DFT results

[PBE0-D3(BJ)//ωB97X-D3(BJ)] gaseous Ni(dmae)2, name: bis(2-dimethylaminoethoxo)nickel: electronic energy of the triplet relative to the singlet = 0.05 eV